DFT results

[PBEsol+DMFT] orthorhombic CCrN₂V₂ (#69): highest long-lived on-site d-electron moment in the paramagnetic (PM) phase = 0.804 μ_B, largest instantaneous d-shell moment m_inst = 2.032 μ_B, mass enhancement factor = 1.641
[PBEsol+DMFT] FeCu8 (I4/mmm): highest long-lived on-site d-electron moment in the paramagnetic (PM) phase = 2.364 μ_B, largest instantaneous d-shell moment m_inst = 2.575 μ_B
[PBEsol+DMFT] orthorhombic Co₆CuNi₅ (#71): highest long-lived on-site d-electron moment in the paramagnetic (PM) phase = 1.188 μ_B, largest instantaneous d-shell moment m_inst = 1.721 μ_B, mass enhancement factor = 2.738
[PBEsol+DMFT] VSn3S7Se (P3m1), -1% biaxial strain in the (0001) plane: highest long-lived on-site d-electron moment in the paramagnetic (PM) phase = 1.235 μ_B, largest instantaneous d-shell moment m_inst = 2.012 μ_B, mass enhancement factor = 2.113
[PBEsol+DMFT] monoclinic CuO₈V₃ (#12), +1% equibiaxial strain in (010), other strain components zero: highest long-lived on-site d-electron moment in the paramagnetic (PM) phase = 0.956 μ_B, largest instantaneous d-shell moment m_inst = 1.569 μ_B
[PBEsol+DMFT] TiZnAu (I4mm): highest long-lived on-site d-electron moment in the paramagnetic (PM) phase = 0.563 μ_B, largest instantaneous d-shell moment m_inst = 1.759 μ_B, mass enhancement factor = 1.549
[PBEsol+DMFT] VAsSiO (Pmma), on the lattice of CrAsSiO: highest long-lived on-site d-electron moment in the paramagnetic (PM) phase = 1.773 μ_B, largest instantaneous d-shell moment m_inst = 2.387 μ_B
[PBEsol+DMFT] tetragonal Co₄Cu₄Ru (#139): highest long-lived on-site d-electron moment in the paramagnetic (PM) phase = 1.017 μ_B, largest instantaneous d-shell moment m_inst = 1.666 μ_B, mass enhancement factor = 2.374